Computed values

r2SCAN gives the (100) surface plane of Hf₅N₄ in I4/m, no. 87 (10.6 Å thick layer) a surface energy of 2.27 J/m².

r2SCAN predicts that the (100) surface plane of MgSnP in P4/nmm, no. 129 (17.5 Å thick layer) has a surface energy of 0.51 J/m².

PET-OMAD-S (machine-learned potential) predicts that the (10-11) surface of Ba4Zn2In in R-3m (14.6 Å film) has a surface energy of 0.34 J/m².

PBEsol gives the (101̄1) surface plane of AlB2-type TaB₂ (8.3 Å thick layer) a surface energy of 1.92 J/m².

r2SCAN gives the (100) surface plane of Hf₂Te in C2/m, no. 12 (7.5 Å thick layer) a surface energy of 0.90 J/m².

CHGNet 0.3.0 (machine-learned potential) predicts that the (112̄0) surface plane of CoOsF₆ in R3̄, no. 148 (5.2 Å thick layer) has a surface energy of 0.67 J/m².

MS0 predicts that the (112̄0) surface plane of B₅P₂AsSb₂ in R3m, no. 160 (6.9 Å thick layer) (remark: doubtful: it includes the strain energy of another functional's geometry) has a surface energy of 1.24 J/m².

r2SCAN+rVV10 predicts that the (100) surface plane of Sc₂Co₂Si in C2/c, no. 15 (12.7 Å thick layer) (remark: doubtful: it includes the strain energy of another functional's geometry) has a surface energy of 2.14 J/m².

PBEsol+D3(BJ) gives the (001) surface plane of CdGeO₃ in C2/c, no. 15 (5.3 Å thick layer) (remark: doubtful: it includes the strain energy of another functional's geometry) a surface energy of 1.00 J/m².

HSE06 gives the (100) surface plane of Mg₂YAu in Cmcm, no. 63 (10.9 Å thick layer) (remark: doubtful: it includes the strain energy of another functional's geometry) a surface energy of 1.08 J/m².

PBEsol gives the (100) surface plane of SrAgVTe₃ in P2₁/m, no. 11 (7.6 Å thick layer) a surface energy of 0.52 J/m².

r2SCAN gives the (110) surface of Ti2CoCu in P4mm (8.6 Å film) (remark: doubtful) a surface energy of 1.98 J/m².

HSE06 gives the (100) surface plane of Pb₄CdS₅ in Immm, no. 71 (8.2 Å thick layer) (remark: doubtful: it includes the strain energy of another functional's geometry) a surface energy of 0.27 J/m².

PET-OMat-S (machine-learned potential) predicts that the (010) surface plane of K₂Ni₃Se₄ in Fddd, no. 70 (5.2 Å thick layer) has a surface energy of 0.63 J/m².

r2SCAN gives the (100) surface plane of BaMnAs₂O₈ in C2/m, no. 12 (8.1 Å thick layer) (remark: not the ground state) a surface energy of 1.39 J/m².

HSE06 predicts that the (110) surface plane of ordered Cd₀.₅Hg₀.₅Te in I4̄2d, no. 122 (6.9 Å thick layer) has a surface energy of 0.20 J/m².